Calculated properties

- the gas-phase reaction SeH(hmds) → Se + SiMe3(NHSiMe3), hmds: bis(trimethylsilyl)amido: PBE0-D3(BJ) (remark: not checked against measurements) 298 K reaction enthalpy 115.2 kJ/mol, ΔS of reaction at T = 298 K and p = 1 bar 135 J/(mol K)
- amorphous InGaZnO4 (cooled at 3 K/ps), O atom (bonded to 1 In, 1 Ga and 2 Zn at 1.83 to 2.12 Å), defect-free, quenched sample 1: LAK on r²SCAN geometries (remark: such values missed their lab check; a learned potential made the glass) electric quadrupole coupling constant C_Q of the O-17 nucleus -2.88 MHz